MoMn₂Ga (P4/mmm, tetragonal), (110) slab, 6.3 Å film
functional: r2SCAN
remark: doubtful
electron work function: 4.41 eV

Ba₃Fe₂InO₉ (P3̄m1, trigonal), Ga_Fe center, 1 in 4
functional: HISS
D(E) averaged from about 0.4 eV below to about 0.4 eV above E_F: 0.168 states/eV per atom
spin polarization near E_F: 23.46 %
total spin magnetic moment of the cell: 9 μB
largest atomic spin magnetic moment: 3.273 μB